Computed values

Bi₆Po₂Te₄Se₃ (space group C2/m) by r2SCAN+D4 -> crystal density 7.96 g cm⁻³